zinc-blende BeS in F-43m, +2% uniaxial strain along [110] / DFT-r2SCAN (remark: without LO-TO splitting) / ω_max(Γ): 556 cm⁻¹
Pb₆HgSe₇ in No. 139 / DFT-HSE06 / V/N: 28.8 Å³/atom
Ag₄O₃ in No. 141, in the unit cell of Cu₄O₃ / DFT-HSE06 / computed VBM–CBM gap: 0.00 eV
TaNbAsP in No. 7, under biaxial strain of +1% in the (010) plane / DFT-r2SCAN / maximum first-shell bond length around phosphorus: 2.631 Å / ε⊥ (normal to the (010) plane): -0.428 %
BaZrRhAl in No. 216 / PET-OMat-S (machine-learned potential) / E_f: 0.15 eV/atom
Ag₂Ga₂GeO₆ in No. 12 / DFT-PBEsol (remark: doubtful) / total (electronic + ionic) dielectric constant: 9.1
Li₃Sc₃Ag₃AlGa₂ in No. 44 / rev-vdW-DF2 (remark: doubtful: it includes the strain energy of another functional's geometry) / E_mix (ref. LiScAgAl and LiScAgGa, both F4̄3m): -0.059 meV atom⁻¹
In₂Si in No. 12 / DFT (LDA) (remark: doubtful: it includes the strain energy of another functional's geometry) / E_f: 0.19 eV/atom
BaAuZn₂Sn in No. 107 / PET-MAD-S 1.6 (machine-learned potential) (remark: without LO-TO splitting) / ω_max(Γ): 158 cm⁻¹
Be₄Te₃O in No. 215 / DFT-PBEsol / E_f: -0.58 eV/atom
PdCo₈ in No. 139 / DFT-PBEsol / lowest zone-centre optic mode frequency (negative when imaginary): 140.5 cm⁻¹
InBi in F-43m / DFT-r2SCAN / ω_max(Γ) of the simulation cell: 141.6 cm⁻¹